compound, case, method, remark, result
amorphous Ga-Zn-O with Ga:Zn = 1:5, "Zn atom (bonded to 4 O at 1.94 to 2.02 Å), defect-free, quenched sample 1", HSE06 on r2SCAN geometries, such values missed their lab check; a learned potential made the glass, ⁶⁷Zn quadrupolar coupling constant C_Q -13.6 MHz
low-density a-InGaZnO4 model with ρ = 5.53 g·cm⁻³, "Zn atom (bonded to 3 O and 1 H; to 4 O without the defect; 1.71 Å from the defect) at interstitial H (charge -1; as H on metal; nearest metals Zn at 1.6 Å, Zn at 1.7 Å, Zn at 2.5 Å, Zn at 2.9 Å and Zn at 3.1 Å)", DFT-r2SCAN, such values missed their lab check; a learned potential made the glass; usually not the lowest form at this charge; includes a lasting rearrangement of the glass, ⁶⁷Zn quadrupolar coupling constant C_Q 14.4 MHz; asymmetry parameter η of the electric field gradient tensor 0.46
amorphous indium gallium zinc oxide with an atomic ratio of In:Ga:Zn = 1:1:4, "Zn atom (bonded to 4 O; 3.85 Å from the defect) at interstitial H (charge +1; as a hydroxyl; nearest metals Zn at 2.5 Å, Zn at 2.5 Å, Zn at 2.6 Å, Zn at 2.7 Å and Ga at 3.2 Å)", LAK on r2SCAN geometries, such values missed their lab check; a learned potential made the glass, ⁶⁷Zn quadrupolar coupling constant C_Q 20.0 MHz
amorphous indium gallium zinc oxide with an atomic ratio of In:Ga:Zn = 1:3:2, "Zn atom (bonded to 4 O; 3.88 Å from the defect) at an O vacancy holding one H (charge -1; as H on metal; the missing O was bonded to 1 In, 1 Ga and 2 Zn; nearest metals Zn at 1.4 Å, Ga at 1.6 Å, Zn at 2.3 Å, In at 2.4 Å and Ga at 3.4 Å)", DFT-r2SCAN, "such values missed their lab check; a learned potential made the glass; it may ionize in a larger cell; metals trap two of the electrons, and in HSE06 such forms are almost never as stable as charge +1", ⁶⁷Zn quadrupolar coupling constant C_Q 32.4 MHz; asymmetry parameter η of the electric field gradient tensor 0.36